Within r2SCAN meta-GGA, Ga1 Nb5 Sb2 [#140] is found to have a zz component of the Ga electric-field-gradient tensor in its principal axis system of 4.55 ×10²¹ V/m², a η_Q(Ga) of 0.00, a magnitude of the Ga quadrupole coupling constant of 18.8 MHz, a Ga NQR frequency ν_NQR (highest line) of 9.41 MHz, a zz component of the Sb electric-field-gradient tensor in its principal axis system of 14.1 ×10²¹ V/m² and a η_Q(Sb) of 0.35.